Simulation summary

When rhombohedral thorium ruthenium hydride ThRuH$_{6}$ (R$\bar{3}$m) is calculated with r²SCAN shifted to the HSE06 gap, the direct optical absorption onset E$_{onset}$ at 1 μm⁻¹ is 3.62 eV, the computed energy difference ΔE (absorption onset minus band gap) is 0.33 eV, the direct optical absorption onset E$_{onset}$ at 10 μm⁻¹ is 3.67 eV, the direct-transition absorption coefficient α(589 nm) is 0.00 per μm and the maximum theoretical PV efficiency for a 0.5-micrometer-thick absorber (direct absorption only) is 0.7 %.